- NbMo2 (Cmcm): HSE06 computed bandgap energy 0.00 eV
- BaCuGe₃ (I4mm): r²SCAN+SOC atomic volume 21.2 A^3/atom
- ZrCl₄ (I4̄2m), at p = 2 GPa: r²SCAN+D3(BJ) wavenumber of the lowest-lying optical phonon at the Brillouin zone centre (negative if imaginary) 91.10 cm^-1
- Cd3ZnTe3S (Pmm2), +1% uniaxial strain along [001]: Stillinger-Weber (force field) energy difference ΔE with respect to the unstrained lattice 0.443 meV per atom, uniaxial stress (tension positive) 0.475 GPa
- Ba2TlSbO6 (I4/m), at 8 GPa: HSE12s+SOC atomic volume 13.8 A^3/atom
- Zr₃In₂Al (P4/mmm): HSEsol atomic volume 20.4 A^3/atom
- Nb₂RhNiCu₂Al₂ (P4̄m2): PET-OMat-S (machine-learned potential) formation energy -0.34 eV per atom
- VPd₂Au (P4/mmm), under uniaxial strain of -1.5% in the [100] direction: HSE06 wavenumber of the lowest-lying optical phonon at the Brillouin zone centre (negative if imaginary) 70.81 cm^-1
- InGaAl₂N₄ (I4̄), biaxial ε∥ = +1.5%, (001) plane: PBEsol wavenumber of the lowest-lying optical phonon at the Brillouin zone centre (negative if imaginary) 177.3 cm^-1
- Li₂CdSiSe₃Te (Cm): SevenNet-l3i5 (machine-learned potential) formation energy -0.76 eV per atom
- Al₂Ga₂N₃P (Cm): r²SCAN+D3(BJ)-ATM formation energy -0.80 eV per atom
- BaLa (Cmmm): MACE-MPA-0 (machine-learned potential) (remark: doubtful: it relaxed to a cell whose proportions differ from the given one's by over 8%) formation energy 0.21 eV per atom